First-principles data

When HZO (P2_1/c, #14) is calculated with MACE-MPA-0 (machine-learned potential), the total energy with respect to the R-3m structure is -41.19 meV per atom.
When L10 NiFe (P4/mmm) is calculated with EAM (force field), the total energy with respect to the R-3m structure is -138.1 meV per atom.